Crystal	Symmetry	Theory	Remark	Result
Cl6 Mg1 Rb4	No. 167	r²SCAN+rVV10	-	electron DOS mass mde 0.44 m0; conduction band effective density of states Nc at 300 K 7.3e+18 per cm³; energy difference between the first and second conduction bands 1.00 eV; effective mass of holes 25 m0; density-of-states mass md* for holes 22 m0; effective valence band density of states (300 K) 2.5e+21 per cm³
Au1 Ca1 Ga5	No. 123	r2SCAN	-	L* value 87; a* coordinate in CIELAB color space -1; b* (CIELAB color) 2; metric chroma C*ab 2
Ge2 Se2 Sn1 Te1	No. 36	r²SCAN+rVV10	-	effective mass of electrons 0.40 m0
ZrRhGa	P63/mmc	r2SCAN	-	mean Zr Bader volume 13.8 Å^3; mean Rh Bader volume 20.4 Å^3; mean Ga Bader volume 15.2 Å^3
C8H16N2O2S2	No. 14	r²SCAN+rVV10	-	nearest-neighbour H–O distance 0.99 angstrom; nearest-neighbour H–N distance 1.02 angstrom; nearest-neighbour C–H distance 1.09 angstrom; nearest-neighbour C–N distance 1.32 angstrom; nearest-neighbour C–S distance 1.67 angstrom
Cu2 Te3 Y1	No. 12	r²SCAN+rVV10	-	bulk/shear modulus ratio 2.81; speed of longitudinal sound waves 3.03 km s⁻¹; transverse speed of sound 1.49 km s⁻¹; average sound velocity 1.67 km s⁻¹; Debye temp. 166 K; amorphous limit of the lattice thermal conductivity 0.37 W m⁻¹ K⁻¹
kosnarite (KZP)	-	r2SCAN	-	band-gap shift per unit pressure 38.1 meV/GPa; calculated slope of Eg versus the natural logarithm of volume -4.74 eV; calculated direct band gap deformation potential ∂Eg,dir/∂ln V -4.77 eV; bulk modulus −V(∂P/∂V) 125 GPa
La1 Mg4 Zn8	No. 139	r2SCAN	-	enthalpy of formation -0.2 eV atom⁻¹
Au1 Ca2 Mg1	No. 123	r2SCAN	metallic, and in good metals electrons carry most of the heat	bulk/shear modulus ratio 2.01; speed of longitudinal sound waves 3.53 km s⁻¹; transverse speed of sound 1.93 km s⁻¹; average sound velocity 2.15 km s⁻¹; Debye temp. 213 K; amorphous limit of the lattice thermal conductivity 0.46 W m⁻¹ K⁻¹
Fe4 Mg1 Ni1 O8	No. 160	r²SCAN+U	-	mean Mg Bader volume 5.2 Å^3; mean Ni Bader volume 8.6 Å^3; mean Fe Bader volume 8.0 Å^3; mean O Bader volume 12.9 Å^3
Ga3 In1	No. 63	r2SCAN	-	atomic volume 20 Å³/atom
Pd6 Sc1 Ti5	No. 71	r2SCAN	-	atomic volume 16 Å³/atom